First-principles data

| formula | space group | case | theory | remark | result |
|---|---|---|---|---|---|
| wurtzite GaN with 16.7% Ca and 16.7% Zr on the cation sublattice | - | (0001)-oriented film at -2% biaxial strain, single Ga₃₂Ca₈Zr₈N₄₈ special quasirandom structure | HSE06 on r²SCAN+rVV10 geometries | this method missed its lab check | calculated Eg (counting any defect levels) 2.56 eV |
| amorphous phase of In-Ga-Zn-O with 5:1:3 cation stoichiometry | - | O atom (bonded to 1 In, 1 Ga and 1 Zn at 1.87 to 2.07 Å), no defects, quench #5 | LAK on r²SCAN geometries | such values missed their lab check; a learned potential made the glass | C_Q(¹⁷O) 4.74 MHz |
| interstitial O near the orthorhombic Hf₀.₅Zr₀.₅O₂(100)/amorphous SiO₂ interface | - | 3.0 Å into the orthorhombic Hf0.5Zr0.5O2 from interface 2, bonded to 1 Hf + 2 Zr at charge +1, bonded to 1 Hf + 2 Zr at charge -2 | DFT-HSE06 | one site in one model; a metastable level; the defect moves or rebonds away from this site; its depth differs with its charge; this method missed its lab check | CTL (0/-1) relative to the o-Hf₀.₅Zr₀.₅O₂ VBM 3.06 eV; EC − ε(0/-1) for orthorhombic Hf₀.₅Zr₀.₅O₂ 2.51 eV; 0/-1 trap level above the valence band edge of amorphous SiO₂ 3.45 eV; (0/-1) charge transition level below the CBM of amorphous SiO₂ 4.03 eV; CTL (-1/-2) relative to the o-Hf₀.₅Zr₀.₅O₂ VBM 1.76 eV; EC − ε(-1/-2) for orthorhombic Hf₀.₅Zr₀.₅O₂ 3.80 eV |
| baddeleyite-type hafnia | - | In-Cu pair (In_{Hf}–Cuᵢ), charge -1, spin 1/2, about C1 symmetry, nucleus: Hf with 7 O at 2.08 to 2.30 Å and 1 Cu at 2.58 Å, 2.58 Å from the atom with the most spin | PBEsol on HSE06 geometries | hardly checked against measurements for such a metal; this charge is never the stable one; the orbital term is left out, and may be large; the isotropic part lacks core polarization | isotropic hyperfine coupling constant of ¹⁷⁷Hf 27.9 MHz; ¹⁷⁷Hf anisotropic hyperfine parameter b (A∥ = a + 2b) 8.04 MHz |
| β-Si3N4(0001) with 6.0 NH2 and 6.0 NH per nm² | - | reaction Si-N-H* + AlCl3 → Si-N-AlCl2* + HCl (next cycle's ligand exchange; following N-H* + SiCl4 → N-SiCl3* + HCl and then N-SiCl3* + NH3 → N-SiCl2(NH2)* + HCl and then N-SiCl2(NH2)* + NH3 → N-SiCl(NH2)2* + HCl and then N-SiCl(NH2)2* + NH3 → N-Si(NH2)3* + HCl; the grafted Si is bonded to one NH of the surface), 1.50 nm² cell | RPBE//r²SCAN+rVV10 | not checked against measurements | initial-state adsorption energy ΔE_ads (negative if energetically favourable) -1.37 eV; E(separated products) − E(separated reactants) -0.58 eV; reaction energy ΔEr before product desorption, referenced to the separated reactants -0.67 eV; energy of desorption of the volatile reaction product 0.09 eV |
| 4H-silicon carbide | - | S-vacancy pair (S_{C}–V_{Si}), 4H polytype, charge +1, spin 3/2, on the hexagonal site of Si and the quasi-cubic site of C, about Cs symmetry, nucleus: C with 4 Si at 1.88 to 1.90 Å, 2.91 Å from the atom with the most spin, mean of 2 alike | DFT-HSE06 | a state with opposed spins is lower; the ground state is unsure | principal ¹³C hyperfine coupling constant of smallest magnitude 4.79 MHz; intermediate-magnitude principal value of the ¹³C hyperfine tensor 4.87 MHz; principal ¹³C hyperfine coupling constant of largest magnitude 9.20 MHz; core-polarization contribution to the ¹³C isotropic hyperfine coupling constant -1.35 MHz |
| (001) SnF₄ | - | reaction SnBr2* + 2 F* → Sn vacancy + SnF2Br2(g) at a top Sn atom (originally bonded to 6 F), surface area of 1.65 nm² per cell | RPBE//r²SCAN+rVV10 | not checked against measurements; a state may be metastable | energy required for desorption of the etch product 0.07 eV |
| *CH₃CO → *CH₃C + *O over Ir(100) | - | - | rev-vdW-DF2 | this method missed its lab check | intrinsic activation energy of the surface step, from the adsorbed reactant 0.56 eV |
| amorphous In-Ga-O with In:Ga = 3:1 | - | O atom (bonded to 3 In and 1 Ga at 1.92 to 2.33 Å), no defects, quench #6 | r²SCAN with semicore states | such values missed their lab check; a learned potential made the glass; the sign means little, as η is near 1 | C_Q(¹⁷O) -1.37 MHz |
| reaction Ti(N(CH3)2)3(Cp)* → Ti(N(CH3)2)3* + (Cp)* on Si-terminated C54-TiSi2(111) precovered with 4.4 I per nm² | - | in-plane cell area 1.82 nm² | harmonic transition-state theory on rev-vdW-DF2 | this method missed its lab check on clean surfaces' barriers; the layer rearranges into a higher form than its reference, and a lower one may exist; only an estimate, as no saddle converged; may be too fast, as any rise to the separated fragments isn't counted | log10 of the forward rate constant in s⁻¹ at 200 °C -5.0; log10 of the forward rate constant in s⁻¹ at 300 °C -2.2; log10 of the forward rate constant in s⁻¹ at 400 °C -0.3; log10 of the reactive sticking coefficient at 300 °C, neglecting site blocking by the layer -15.8 |
| As in place of one Ti atom 3.8 Å below the Si/Ti-terminated Ti5Si3(0001) surface | - | - | RPBE on rescaled rev-vdW-DF2 geometries | the same calculation in rev-vdW-DF2 missed its lab check on pure metals | E_form(As_Ti) with respect to AsH₃(g) − 3/2 H₂(g) and solid Ti 1.97 eV |
| amorphous In-Ga-O with In:Ga = 1:5 | - | Ga atom (neighbours O at 1.90, 1.91 and 1.93 Å; H at 1.54 Å; nearest metal Ga at 2.86 Å; 1.54 Å from the defect) at interstitial H (charge -1; as H on metal; nearest metals Ga at 1.5 Å, Ga at 3.0 Å, Ga at 3.0 Å, Ga at 3.2 Å and Ga at 3.3 Å) | LAK ΔSCF on r²SCAN geometries | not checked against measurements; a learned potential made the glass; usually not the lowest form at this charge; without the cell's charged background, about 0.2 eV higher per unit of positive charge | ΔBE(Ga 2p) relative to the Ga mean in the defect-free film -0.18 eV |
| gas-phase ligand exchange Ni(Me-amd)2 + SiH2Cl2 → Ni(Me-amd)Cl + SiH2ClN(C(CH3)(NCH3))(CH3) | - | Me-amd: N,N'-dimethylacetamidinate | transition-state theory with Eckart tunneling on ωB97M-V//ωB97X-D3(BJ) | not checked against measurements; spin-contaminated; part of the path wasn't followed, so the barrier may be higher; needs a change of spin, so may be far slower; overstated, as the saddle lies below the reactants | log10(k∞/cm³ molecule⁻¹ s⁻¹) at 100 °C on the singlet surface -11.9; log10(k∞/cm³ molecule⁻¹ s⁻¹) at 200 °C on the singlet surface -12.6; log10(k∞/cm³ molecule⁻¹ s⁻¹) at 300 °C on the singlet surface -13.0; log10(k∞/cm³ molecule⁻¹ s⁻¹) at 400 °C on the singlet surface -13.3 |
| gas-phase protolysis Sc(Me-amd)3 + N2H4 → Sc(Me-amd)2(NH2NH) + HMe-amd | - | HMe-amd: N,N'-dimethylacetamidine, Me-amd: N,N'-dimethylacetamidinate | PW6B95-D3(BJ)//ωB97X-D3(BJ) | the same calculation in ωB97M-V missed its lab check on activation energies; the saddle lies below the separated products | Δ‡H at 298 K (singlet PES, referenced to separated reactants) -25.8 kJ/mol |
| interstitially incorporated Co in amorphous SrTiO₃ | - | charge state q = +3, lowest-energy site per supercell, averaged over supercells | DFT-r2SCAN | this method missed its lab check; a learned potential made the glass | shortest interatomic distance from Co 1.80 Å |
| polar o-HfO₂ co-doped on the cation sublattice with Mg (3.12%) and Mo (3.12%) | - | zero external stress, random alloy modelled by one Hf₃₀MgMoO₆₄ SQS | r²SCAN+rVV10 | not checked against measurements | calculated Eg (counting any defect levels) 1.97 eV |
| clean β-Ga₂O₃(010) surface | - | surface Ga atom (bonded to 3 O, and to C of the adsorbate; 0.1 Å above the adsorbate-free surface's top heavy atom) beside reacted AlMe2Cl (split into CH3AlCl (on Ga and O) and CH3 (on Ga)), adsorption density 0.73 nm⁻² | HSE06 ΔSCF on r²SCAN+rVV10 geometries | its lab check passed, but had no case like this; the surface is metastable, as it has a lower form; its calibration, in a metal, may not carry over; other products may be lower | Ga 2p3/2 binding energy (referenced to the vacuum level of the adsorbate-free surface, calibrated to one measured line) 1122.89 eV |
| diamond cubic silicon | - | Au-Ge pair (Au_{Si}–Ge_{Si}), charge +1, spin 1, about Cs symmetry, nucleus: Si with 4 Si at 2.35 to 2.36 Å, 5.87 Å from the atom with the most spin | DFT-HSE06 | the ground state is unsure; the isotropic part lacks core polarization | ²⁹Si a_iso -6.80 MHz; A_dip(²⁹Si) (A∥ = A_iso + 2A_dip) -1.88 MHz |
| RuAl | Pm-3m | antisite disorder, long-range order parameter 0.91, where 1 is ordered and 0 random, begun with parallel moments | DFT-PBEsol | - | minimum interatomic distance r_min for Al-Al pairs 2.60 Å; d_min(Al–Ru) 2.45 Å; minimum interatomic distance r_min for Ru-Ru pairs 2.49 Å |
| initially adsorbate-free Al(111) slab with Br added at an areal density of 4.8 nm⁻² | - | recoil ejection of AlBr from the surface, outward normal recoil on the AlBr moiety as a whole, bridging ligands shared with neighbours included, surface coordination 7 Al-Al/1 Br-Al, Al 3.38 Å down from the highest atom, 0.83 nm² surface cell, 0 K, 3.276 eV, one trajectory | r²SCAN molecular dynamics | - | net restoring force F acting on the recoiling AlBr at 23.26 fs 1.17 eV/Å; net restoring force F acting on the recoiling AlBr at 46.64 fs 1.06 eV/Å; net restoring force F acting on the recoiling AlBr at 73.91 fs 0.99 eV/Å; net restoring force F acting on the recoiling AlBr at 101.18 fs 1.00 eV/Å; net restoring force F acting on the recoiling AlBr at 140.14 fs 0.88 eV/Å; net restoring force F acting on the recoiling AlBr at 186.89 fs 0.53 eV/Å |
| gaseous Co(MeCp)(C4H6) | - | name: (butadiene)(methylcyclopentadienyl)cobalt | G0W0@ωB97X-D3(BJ)//ωB97X-D3(BJ) | not checked against measurements | binding energy of occupied level 19, counted from the highest, with levels of like energy grouped 20.2 eV; binding energy of occupied level 20, counted from the highest, with levels of like energy grouped 21.4 eV; binding energy of occupied level 21, counted from the highest, with levels of like energy grouped 22.4 eV; binding energy of occupied level 22, counted from the highest, with levels of like energy grouped 23.9 eV; binding energy of occupied level 23, counted from the highest, with levels of like energy grouped 25.4 eV; binding energy of occupied level 24, counted from the highest, with levels of like energy grouped 27.1 eV |
| near-interface H interstitial in SiO₂/Si(110) | - | depth of 1.3 Å in amorphous SiO₂ from interface 1, 2 Si neighbor(s) in charge state +1, 1 Si neighbor(s) in charge state -1 | TASK | one site in one model; a metastable level in HSE06; its rebonding leaves an atom further out short of a bond; the same calculation in HSE06 missed its lab check | energy of the 0/-1 charge transition level above the valence-band maximum of silicon 0.44 eV |
| amorphous In-Zn oxide (In:Zn = 1:3) | - | O atom (bonded to 2 In and 2 Zn; 3.32 Å from the defect) at interstitial H (charge -1; as a hydroxyl; nearest metals Zn at 2.3 Å, Zn at 2.4 Å, Zn at 2.4 Å, In at 2.7 Å and Zn at 2.8 Å) | LAK on r²SCAN geometries | such values missed their lab check; a learned potential made the glass; it may ionize in a larger cell; metals trap two of the electrons, and in HSE06 such forms are almost never as stable as charge +1; includes a lasting rearrangement of the glass | C_Q(¹⁷O) 2.19 MHz |
| amorphous In-Zn-O with In:Zn = 1:5 | - | Zn atom (neighbours O at 1.95, 1.97, 2.06 and 2.16 Å; nearest metal Zn at 2.55 Å; 3.5 Å from the defect) at an O vacancy holding one H (charge 0; as H on metal; the missing O was bonded to 1 In and 3 Zn; nearest metals Zn at 1.7 Å, Zn at 2.0 Å, Zn at 2.2 Å, In at 2.7 Å and Zn at 3.2 Å) | DFT-r2SCAN | a learned potential made the glass | site-projected s spin magnetisation (PAW sphere) 0.005 electrons; atomic p spin population (PAW sphere) 0.009 electrons; d spin density integrated over the atom's PAW sphere 0.018 electrons |